According to r2SCAN+rVV10, from the Fermi surface, Cu2Ge3As2Te2 (Pc) has an average unscreened plasma frequency of 3.48 eV. According to r2SCAN+rVV10, from the Fermi surface, Nd2Bi (I4/mmm) has an average unscreened plasma frequency of 2.88 eV. According to r2SCAN+rVV10, Tl3AsSe3 (P213) has a computed band gap of 1.23 eV. Experiment gives Tl3AsSe3 (R3m) a band gap of 1.3 eV. At the r²SCAN level, brannerite-type MgV2O6 shows an ε_inf of 4.67, a lowest zone-center optical phonon frequency of 158 cm⁻¹ and a highest optical phonon frequency for q → 0 including the nonanalytic term of 1014 cm⁻¹. At the Boltzmann equation in PET-MAD, on a structure that the potential relaxed and DFT didn't level, Ti5Ni4CuGaGe4 (R3m) (temperature: 300) shows an average phonon thermal conductivity at room temperature from Boltzmann transport with an ML potential of 12.94 W/m·K, a BTE-calculated κ_latt in the direction of easiest heat flow at room temperature (ML interatomic potential) of 14.36 W/m·K, a lattice contribution to the thermal conductivity at room temperature, minimized over direction (Boltzmann equation, ML interatomic potential) of 10.11 W/m·K, a MLIP-based Boltzmann-transport lattice thermal conductivity anisotropy (highest/lowest direction) at room temperature of 1.42, a direction-averaged LTC in the isotopically pure limit at room temperature (MLP-based phonon BTE) of 13.65 W/m·K and an average phonon linewidth-to-frequency ratio at room temperature from the Boltzmann transport equation with a machine-learned interatomic potential of 0.51 %. According to r²SCAN, CaAg (Cmcm) has a smallest principal value of ħω_p of 4.48 eV, a ratio of the second-largest to the largest principal plasma energy of 0.76, a solar absorptance of a flat surface of 28 %, a plasmonic quality factor −ε_1/ε_2 at 1064 nm of 1.17, a R(1064 nm) of 79 % and a ΔR between polarizations at 1064 nm of 7 points. According to r²SCAN, LiGa2Al4SnAs7 (R3m) has a K_0 of 58 GPa. According to revTPSS, ordered Ga0.2Al0.8 (R-3m) has a mass density of 3.61 g/cc and a D(E_F) of 0.39 per eV per atom.